Computed values

| Crystal | Space group | Case | Method | Remark | Result |
|---|---|---|---|---|---|
| aqueous cleavage of the Si-B bond of SiH2(OH)-BH3⁻ (a cluster model of boron-doped silicon) by F⁻ | - | direct reaction in 1 M etchant without forming an adduct, 3 extra explicit solvent waters | r²SCAN-D4/SMD//B3LYP-D4 | this method missed its lab check; continuum solvation is poor at so high a charge | activation free energy at 25 °C (largest rise from the reactants or any earlier minimum) 132.0 kJ/mol; log10 of the pseudo-first-order Eyring rate constant per bond in s⁻¹ at 25 °C and 1 mol/L etchant -10.3 |
| CH3C(O)OOH + GeF2(SiH3)2 reaction yielding CH3COOH + GeF2(SiH3)(OSiH3) in water | - | un-ionized molecules at 1 M in pure water, without explicit solvation | PBE0-D3(BJ)/SMD//B3LYP-D4 | checked against only a few measurements | reaction free energy at 25 °C -428.8 kJ/mol |
| InGaZnO4 in a low-density amorphous state at 4.75 g/cm³ | - | O atom (bonded to 1 Ga and 2 Zn; 2.74 Å from the defect) at an O vacancy holding one H (charge -1; as H on metal; the missing O was bonded to 1 In and 3 Zn; nearest metals Zn at 1.7 Å, In at 2.0 Å, Zn at 2.3 Å, Zn at 3.1 Å and Zn at 3.2 Å) | DFT-r2SCAN | not checked against measurements; a learned potential made the glass; it may ionize in a larger cell; metals trap two of the electrons, and in HSE06 such forms are almost never as stable as charge +1; without the cell's charged background, about 0.2 eV higher per unit of positive charge; with the core hole its sign may differ | O 1s XPS binding energy shift (initial-state approximation) referenced to the mean of all O sites in the defect-free film 0.17 eV; initial-state chemical shift of the O 1s XPS binding energy from the same atom's defect-free value 0.39 eV |
| Si dangling bond back-bonded to one Ge, one O and one Si near the interface of HfO2/SiO2 on Si0.5Ge0.5(001) pseudomorphically strained to Si | - | 0.4 Å into the Si0.5Ge0.5 from interface 4, the lower (001) face of Si0.5Ge0.5 against SiO2, total charge 0, reaction: Si• + H2 → Si-H + H | DFT-HSE06 | one path at one site in one model; the released atom ends up bonded, not free; this method missed its lab check | initial-state energy, EIS, with the lone neutral dangling bond and H2 in the gas phase as the energy zero -0.11 eV; transition-state energy, ETS, with the bare neutral dangling bond and H2 in the gas phase as the energy zero 0.89 eV; ΔE_rxn (separated reactants → separated products) 0.89 eV |
| methylated amorphous SiO2 (a model of SiOCH), with 2.8 Si-CH3 and 1.4 OH per nm² | - | reaction O-H* + Ru(EtCp)2 → O-Ru(EtCp)* + EtCpH (Ru(EtCp)2 = bis(ethylcyclopentadienyl)ruthenium) at a full inhibitor layer of benzoic acid (bound by PhCOOH + OH* → C7H5O2* + H2O; 0.7 per nm²), 1.45 nm² cell | rev-vdW-DF2//r²SCAN+rVV10 | not checked against measurements; one patch of a glass that a learned potential made; the separated products may be too high; the slab may have a lower form | reaction energy to the fully separated products, referenced to the separated reactants 2.39 eV |
| the reaction WO2(C2H4)Cl* → WO2Cl* + C2H4* on W(110) | - | - | optB88-vdW//rev-vdW-DF2 | this method puts whole depositions too far uphill | ΔE of reaction with adsorbates at infinite separation -0.35 eV |
| e + TiCl(NH2) → Cl + Ti(NH2)+ + 2e (dissociative ionization, gas phase) | - | - | PBE0-D3(BJ)//ωB97X-D3(BJ) | not checked against measurements | minimum energy thermochemically required for the reaction at 0 K 11.29 eV |
| SnO2 (P42/mnm) with Hf on 3.12% of the Sn sites (8.6×10²⁰ cm⁻³) | - | periodic array of neutral dopants, at the undoped r2SCAN lattice, no spin-orbit coupling | TASK on r²SCAN geometries | not checked against measurements | calculated band gap Eg of the undoped host 2.652 eV; calculated energy gap between the highest occupied and lowest unoccupied bands of the doped cell on the k-point mesh 2.771 eV |
| the reaction Si2H6* + F* → SiH3SiH2* + HF* on Ir(111) precovered with 11.6 F per nm² | - | 1.03 nm² cell | r²SCAN+rVV10//rev-vdW-DF2 | the same calculation in rev-vdW-DF2 missed its lab check on clean surfaces' barriers; a pose with a barely broken bond is lower; an adsorbate has partly split; an adsorbed state may be short-lived; it may split as it lands; only an estimate, as no saddle converged | activation barrier with respect to the separately adsorbed reactants 0.52 eV |
| Ni2Si | Pnma | (100) surface, outer planes as cut: Ni/Ni/Si/Si at depths of 0.0/0.6/0.9/1.2 Å, axes: 5.0 × 3.7 × 7.0 Å | RPBE//rev-vdW-DF2 | not checked against measurements | E_surf 1.55 J m-2 |
| single interstitial Bi atom in a-Al2O3 | - | charge q = +1, EF − E_VBM = Eg/2, mean of the per-cell minimum-energy sites | HSE06 on r²SCAN geometries | not checked against measurements; a learned potential made the glass | E_sol (ref. free Bi atom) 0.44 eV |
| Fe(C6H4N3)(H2O)5⁺ (aq) | - | octahedral, quintet, ligand bound by 1 ring N; ligand, in any protonation state: benzotriazole | ωB97M-V/SMD//B3LYP-D4 with 12 explicit outer waters | - | total charge on the outer waters from IAO population analysis 0.24 e |
| Ni2Al3 | P-3m1 | interstitial O, under 1 bar of O2, if no compound forms | DFT-r2SCAN | not checked against measurements; beyond the dilute limit, so only a formal value | log10 of the oxygen solubility (atoms per host atom) at 100 °C 30.5; log10 of the oxygen solubility (atoms per host atom) at 400 °C 15.1; log10 of the oxygen solubility (atoms per host atom) at 800 °C 8.0 |
| wurtzite AlN | - | O_i, charge 0, atom: Al with 1 O at 1.73 Å and 3 N at 1.86 to 1.88 Å, 1.7 Å from the defect | PBEsol ΔSCF on r²SCAN geometries | such values missed their lab check, which had only other elements | Al 2p core-level shift relative to the perfect crystal 0.05 eV |
| Si–O bond cleavage in Si(OSiH3)2(NH2)-OSiH3 (silicon oxynitride cluster model) via acid hydrolysis with H3O⁺ in water | - | 3 added explicit waters, c(etchant) = 1 mol/L, along the associative path | ωB97M-V/C-PCM//B3LYP-D4 | this method missed its lab check | G(reactant complex) − G(separated reactants) at 25 °C 4.1 kJ/mol; free energy of the Si–O bond-forming transition state TS1 relative to the isolated reactants at 25 °C 7.2 kJ/mol; ΔG of the first intermediate (adduct) vs. separated reactants at 25 °C 0.0 kJ/mol; Gibbs energy ΔG of transition state 2 (transfer of hydrogen) relative to the infinitely separated reactants at 25 °C 13.9 kJ/mol; ΔG of the second intermediate vs. separated reactants (adduct, 25 °C) 18.2 kJ/mol; ΔG(separated reactants → adduct IM3) at 25 °C 17.0 kJ/mol |
| Rh(hfac)(CO)* → Rh(CO)* + hfac* on the Rh(211) surface | - | hfac: hexafluoroacetylacetonate | optB88-vdW//rev-vdW-DF2 | the same calculation in rev-vdW-DF2 missed its lab check | intrinsic activation energy of the surface step, from the adsorbed reactant 0.84 eV |